Simulation summary

LAK on r²SCAN geometries run on low-density amorphous InGaZnO4 (5.24 g/cm³), O atom (of a hydroxyl; neighbours Ga at 1.89 Å (which has 4 O), In at 2.31 Å (4 O); H at 0.975 Å; 0.97 Å from the defect) at interstitial H (charge -1; as a hydroxyl; nearest metals Ga at 2.5 Å, In at 2.8 Å, Zn at 3.1 Å, Ga at 3.2 Å and Zn at 5.4 Å) (remark: such values missed their lab check; a learned potential made the glass; it may ionize in a larger cell; metals trap two of the electrons, and in HSE06 such forms are almost never as stable as charge +1; includes a lasting rearrangement of the glass) finished: quadrupole coupling C_Q of ¹⁷O = -6.54 MHz, field-gradient asymmetry η = 0.65
r²SCAN+rVV10//rev-vdW-DF2 run on the reaction CH2CHCH* → CH2CHC* + H* on Si-terminated PtSi(011) (axes b < a < c) (remark: the same calculation in rev-vdW-DF2 missed its lab check) finished: activation barrier from the adsorbed reactant = 2.29 eV
r²SCAN-D4//PBE0-D3(BJ) run on gas-phase reaction AlH2(CH3CH(CH3)O) → AlH3 + CH3C(CH3)O (remark: the same calculation in ωB97M-V missed its lab check on main-group barriers; the saddle lies below the separated products) finished: activation enthalpy at 298 K (one step) = 112.1 kJ/mol
r²SCAN+rVV10 on r²SCAN geometries run on an extra Y atom in hydrogenated amorphous silicon nitride (SiN:H) with 20% H, charge +3, Fermi level at mid-gap, mean over cells' lowest sites (remark: not checked against measurements; the glass is a bond-switching model) finished: solution energy (against bulk Y) = -0.31 eV, solution energy (against a free Y atom) = -4.65 eV
PBEsol + non-self-consistent spin-orbit coupling on rescaled r²SCAN geometries run on cubic AlPt (P213), freestanding [110]-oriented nanowire, 0.95 nm in diameter,, 34 atoms per unit cell, composition Al17Pt17, T = 300 K, transport along the wire axis (remark: not checked against measurements; partly reconstructed from the ideal cut; very sensitive to the Fermi level) finished: ballistic conductance (Fermi level shifted by -0.2 eV) = 2.17 G₀, ballistic conductance (Fermi level shifted by -0.1 eV) = 2.12 G₀, ballistic conductance (Fermi level shifted by +0.1 eV) = 1.80 G₀, ballistic conductance (Fermi level shifted by +0.2 eV) = 1.98 G₀
rev-vdW-DF2 run on reaction HBr* → Br* + H* on Si-terminated C54-TiSi2(111) precovered with 8.8 Br per nm², surface cell area 1.36 nm² (remark: this method missed its lab check on clean surfaces' barriers; the layer has a lower arrangement that the search missed; the surface itself rearranges; the layer rearranges into a higher form than its reference, and a lower one may exist; the search may have missed a lower arrangement of the layer; may include a further rebuilding of the surface; the layer is metastable; the clean surface's value is doubtful) finished: energy of the transition state less that on the clean surface, both relative to the gas = 0.90 eV
transition-state theory with Eckart tunneling on PBE0-D3(BJ)//ωB97X-D3(BJ) run on gas-phase reaction MoOF4 + HOSiH2OSiH2OH → Mo(OSiH2OSiH2OH)(OH)F4, path: proton relay through the neighboring OH; second reactant: a molecular model of a pair of neighbouring silanols; surface modeled: silica (remark: not checked against measurements; the direct proton transfer may be lower) finished: log10 of the rate constant in cm³ molecule⁻¹ s⁻¹ (100 °C, high-pressure limit) = -23.2, log10 of the rate constant in cm³ molecule⁻¹ s⁻¹ (200 °C, high-pressure limit) = -21.8, log10 of the rate constant in cm³ molecule⁻¹ s⁻¹ (300 °C, high-pressure limit) = -20.9, log10 of the rate constant in cm³ molecule⁻¹ s⁻¹ (400 °C, high-pressure limit) = -20.2
optB88-vdW//rev-vdW-DF2 run on the reaction AlH2(acac)* → AlH(acac)* + H* on Al/Ni-terminated NiAl(110), acac: acetylacetonate (remark: the same calculation in rev-vdW-DF2 missed its lab check) finished: activation barrier from the adsorbed reactant = 0.04 eV, energy of the transition state relative to the gas-phase reactant = -1.80 eV
rev-vdW-DF2 run on AlCl3 on an otherwise clean Mo(110) surface, 0.89 intact molecules per nm² (remark: the same calculation in r2SCAN+rVV10 missed its lab check; counts from the monomer, though the vapour can be largely dimers; at best metastable, as a reacted form is lower in r2SCAN+rVV10) finished: adsorption energy (negative if bound) = -2.54 eV
r²SCAN+rVV10//rev-vdW-DF2 run on cyclo[CH(O)CH2CH2CHCHCH2CH2CH] surface species on ruthenium (0001) (remark: the same calculation in rev-vdW-DF2 missed its lab check) finished: formation energy (against H2O(g), CH4(g) and H2(g)) = 6.75 eV
HSE06-D3(BJ)//r²SCAN+rVV10 run on 4H-SiC(0001), with one OH on each top Si atom, reaction O-H* + SiMe3(NMe2) → O-SiMe3* + HNMe2 (first ligand exchange), 0.98 nm² cell (remark: r2SCAN+rVV10 missed its lab check on barriers; on the hexagonally stacked one of this polytype's two terraces) finished: activation barrier (from the adsorbed state) = 1.73 eV, transition-state energy (relative to the separated reactants) = 1.12 eV, reverse barrier (from the adsorbed products) = 2.21 eV, overall barrier (largest rise from any state to a later one, desorption included) = 1.73 eV
ωB97M-V/C-PCM//B3LYP-D4 run on aqueous reaction of HF with Si(OH)3–NHSiF3 (a molecular model of silicon nitride) to cleave the Si–N linkage, 3 extra explicit H2O, [etchant] = 1 M, associative alternative to the lowest pathway found (remark: this method missed its lab check; ωB97M-V's Si-N barriers are far below those from measured etch rates) finished: Gibbs energy barrier at 25 °C (largest rise from the reactants or any minimum reached first) = 64.9 kJ/mol
transition-state theory on optB88-vdW//r²SCAN+rVV10 run on bare W(110), reaction C5H14NSi* + H2O → SiMe3(NMe2) + OH* at a full inhibitor layer of (dimethylamino)trimethylsilane (bound by SiMe3(NMe2) → SiC5H14N* + ½ H2; 2.0 per nm²), 1.48 nm² cell, gas at 10 Pa (remark: r2SCAN+rVV10 missed its lab check on layers' densities and losses) finished: Arrhenius activation energy of the reaction from the adsorbed state (250 °C) = 0.37 eV, log10 of the rate constant of the reaction from the adsorbed state in s⁻¹ (250 °C) = 7.9, log10 of the reverse rate constant in s⁻¹ (250 °C) = 2.9, Arrhenius activation energy of desorption of the gaseous product (250 °C) = 1.03 eV, log10 of the rate constant of desorption of the gaseous product in s⁻¹ (250 °C) = 9.5, log10 of the reaction probability per collision (250 °C) = -5.9
transition-state theory on rev-vdW-DF2//r²SCAN+rVV10 run on amorphous Al2O3 film surface with an areal OH density of 7.2/nm², reaction O-H* + MoCl5 → O-MoCl4* + HCl at a full inhibitor layer of methanesulfonic acid (bound by MeSO3H + OH* → CH3SO3* + H2O; 3.6 per nm²), less one molecule per cell,, in-plane cell area 1.11 nm², pressure of the gas 10 Pa (remark: not checked against measurements; one patch of a glass that a learned potential made; the slab has a lower form; with estimated vibrations) finished: log10 of the net rate per site in s⁻¹, ignoring competing reactions (250 °C) = 1.3, log10 of the net rate per site in s⁻¹, ignoring competing reactions (400 °C) = 0.9, log10 of the net rate per site in s⁻¹, ignoring competing reactions (550 °C) = 0.7
r²SCAN run on (Ca, V) co-doped layered hexagonal AlN with 16.7% Ca and 8.33% V on the cation sites, layers held flat, relaxed lattice parameters and positions (zero stress), one Al36Ca8V4N48 SQS, no configurational averaging (remark: not checked against measurements) finished: energy relative to the wurtzite phase = 239.5 meV per formula unit
ωB97X-D3(BJ) run on gaseous Ru(allyl)(CO)2, name: (allyl)dicarbonylruthenium finished: zero-point energy = 2.391 eV
LAK run on BaNi2P4 (Immm), r2SCAN structure, axes a < b < c finished: mean Fermi velocity = 5.61 ×10⁵ m/s
rev-vdW-DF2//r²SCAN+rVV10 run on amorphous SiO2 film surface with an areal OH density of 4.1/nm², reaction O-H* + TiBr4 → O-TiBr3* + HBr, 1.45 nm² supercell (remark: not checked against measurements; one patch of a glass that a learned potential made; the slab has a lower form) finished: reaction energy (from the separated reactants to the adsorbed products) = -0.28 eV, reaction energy (from the separated reactants to the separated products) = 0.00 eV, desorption energy of the gaseous product = 0.29 eV
PBEsol (partly with r²SCAN force constants) + T-matrix and Boltzmann transport run on wurtzite AlN, C_Al center, -1 charge state, C relaxed off-center, excluding scattering by free carriers, orientationally averaged (remark: the same calculation in r2SCAN missed its lab check on dopants that give free carriers; the defect's scattering is probably a little low) finished: threshold defect concentration (lowering the lattice thermal conductivity at 300 K by 10%) = 7.8e+18 cm⁻³, threshold defect concentration (lowering the lattice thermal conductivity at 300 K by 50%) = 1.1e+20 cm⁻³
r²SCAN molecular dynamics run on initially bare Si(100), with buckled dimers (p(2×2)), then modified (added HF: 0.8 per nm²), recoil ejection of SiF from the surface, kick along the outward normal to the group SiF as a whole, which has 3 Si-Si bonds to the surface and whose Si lies 1.49 Å below the highest atom, 1.18 nm² cell at 0 K, one trajectory after a recoil of 8.317 eV finished: magnetic moment within the SiF's atomic spheres (at 103.3 fs) = 0.17 μB, magnetic moment within the SiF's atomic spheres (at 130.3 fs) = 0.22 μB, magnetic moment within the SiF's atomic spheres (at 161.8 fs) = 0.27 μB
TASK on r²SCAN geometries run on monoclinic β-Ga2O3 (C2/m) with 5.56% of the O atoms replaced by Br (3.2×10²¹ cm⁻³), periodic array of neutral dopants, site beside 3 Ga (1 of them tetrahedral), at the undoped r2SCAN lattice, no spin-orbit coupling (remark: the same calculation in HSE06 missed its lab check; forms that distort the whole host were lower) finished: calculated change in the band gap (undoped host with as many electrons in jellium) = -0.112 eV, rise of the absorption edge (undoped host with as many electrons in jellium) = 1.733 eV, optical effective mass (undoped host with as many electrons in jellium) = 0.593 m_e, unscreened plasma energy (undoped host with as many electrons in jellium) = 2.72 eV
r²SCAN run on amorphous Ga2O3, O atom (bonded to 3 Ga; 2.38 Å from the defect) at an O vacancy holding two H (charge 0; as two H on metals; the missing O was bonded to 3 Ga; nearest metals Ga at 1.6 Å, Ga at 1.8 Å, Ga at 2.7 Å, Ga at 2.8 Å and Ga at 3.4 Å) (remark: such values missed their lab check; a learned potential made the glass) finished: quadrupole coupling C_Q of ¹⁷O = 5.88 MHz, field-gradient asymmetry η = 0.55
PBE0-D3(BJ)/SMD//B3LYP-D4 run on the aqueous cleavage of the Si-N bond of Si(OH)F2-NHSiH3 (a cluster model of silicon nitride) by H3PO4, 3 further explicit waters, etchant at 1 mol/L, associative path (remark: this method missed its lab check; no saddle was found, so a constrained structure stands in for it) finished: Gibbs energy of the third transition state relative to the separated reactants (Si-N breaks, 25 °C) = 14.9 kJ/mol
transition-state theory on r²SCAN-D4//PBE0-D3(BJ) run on gas-phase reaction Sn(vinyl)4 → SnH(vinyl)3 + C2H2 (remark: not checked against measurements) finished: log10 of the high-pressure rate constant in s⁻¹ (200 °C) = -20.5, log10 of the high-pressure rate constant in s⁻¹ (300 °C) = -14.5, log10 of the high-pressure rate constant in s⁻¹ (400 °C) = -10.3